DFT results

| formula | space group | method | result |
|---|---|---|---|
| BaAu<sub>2</sub>SnSe<sub>3</sub>S | P1, no. 1 | r2SCAN+rVV10 | rms displacement along one axis at 0 K (Ba) 0.048 Å; rms displacement along one axis at 0 K (Au) 0.042 Å; rms displacement along one axis at 0 K (Sn) 0.041 Å; rms displacement along one axis at 0 K (Se) 0.047 Å; rms displacement along one axis at 0 K (S) 0.057 Å |
| PdAsS | P2<sub>1</sub>3, no. 198 | r²SCAN | rms displacement along one axis at 0 K (Pd) 0.036 Å; rms displacement along one axis at 0 K (As) 0.039 Å; rms displacement along one axis at 0 K (S) 0.049 Å |
| SrBi<sub>2</sub>O<sub>4</sub> | I4<sub>1</sub>, no. 80 | r²SCAN | rms displacement along one axis at 0 K (Sr) 0.045 Å; rms displacement along one axis at 0 K (Bi) 0.034 Å; rms displacement along one axis at 0 K (O) 0.067 Å |
| Rb<sub>2</sub>Pt<sub>3</sub>S<sub>4</sub> | Fmmm, no. 69 | r2SCAN+rVV10 | rms displacement along one axis at 0 K (Rb) 0.056 Å; rms displacement along one axis at 0 K (Pt) 0.035 Å; rms displacement along one axis at 0 K (S) 0.051 Å |
| Ga2Se2S | Imm2 | r2SCAN+rVV10 | rms displacement along one axis at 0 K (Ga) 0.045 Å; rms displacement along one axis at 0 K (Se) 0.043 Å; rms displacement along one axis at 0 K (S) 0.057 Å |
| TeS<sub>2</sub> | C2, no. 5 | r2SCAN+rVV10 | rms displacement along one axis at 0 K (Te) 0.045 Å; rms displacement along one axis at 0 K (S) 0.061 Å |
| MgV<sub>4</sub>O<sub>10</sub> | Amm2, no. 38 | r2SCAN+U | rms displacement along one axis at 0 K (Mg) 0.055 Å; rms displacement along one axis at 0 K (V) 0.040 Å; rms displacement along one axis at 0 K (O) 0.064 Å |
| Ag<sub>3</sub>AsO<sub>4</sub> | R3c, no. 161 | r²SCAN | rms displacement along one axis at 0 K (Ag) 0.053 Å; rms displacement along one axis at 0 K (As) 0.040 Å; rms displacement along one axis at 0 K (O) 0.066 Å |
| PbMgO<sub>3</sub> | R3c, no. 161 | r²SCAN | rms displacement along one axis at 0 K (Pb) 0.028 Å; rms displacement along one axis at 0 K (Mg) 0.049 Å; rms displacement along one axis at 0 K (O) 0.054 Å |
| GaPSe<sub>3</sub>S | P1, no. 1 | r2SCAN+rVV10 | rms displacement along one axis at 0 K (Ga) 0.045 Å; rms displacement along one axis at 0 K (P) 0.047 Å; rms displacement along one axis at 0 K (Se) 0.047 Å; rms displacement along one axis at 0 K (S) 0.056 Å |
| CuInTe<sub>2</sub> | Pmn2<sub>1</sub>, no. 31 | r2SCAN+rVV10 | rms displacement along one axis at 0 K (Cu) 0.053 Å; rms displacement along one axis at 0 K (In) 0.045 Å; rms displacement along one axis at 0 K (Te) 0.041 Å |
| TeO<sub>3</sub> | P6<sub>3</sub>22, no. 182 | r²SCAN | rms displacement along one axis at 0 K (Te) 0.026 Å; rms displacement along one axis at 0 K (O) 0.052 Å |